DFT results

| Compound | Symmetry | Theory | Remark | Energy of mixing from MgZnSe2 and MgZnS2 in the I-42d structure [meV/atom] |
|---|---|---|---|---|
| MgZnSeS | Cc, monoclinic | HSE06 | doubtful: it includes the strain energy of another functional's geometry | 4.523 |